Simulation summary

At the HSE06 on r²SCAN geometries level, c-BN:C (F-43m) with C_B on 6.25% of B sites, 5.3×10²¹ cm⁻³ (neutral dopants in a periodic supercell, lattice constants fixed at the undoped r2SCAN values, 3m site symmetry, without SOC) (remark: not checked against measurements; the valence band edge is ill-defined) shows a mean energy of the minority-spin C p level in the conduction band (above the valence band edge) of 6.27 eV, a bottom of the minority-spin C p level in the conduction band (above the valence band edge) of 6.03 eV, a top of the minority-spin C p level in the conduction band (above the valence band edge) of 6.49 eV, a filling of the minority-spin C p level in the conduction band of 0.0 % and a share on C of the minority-spin C p level in the conduction band of 42 %.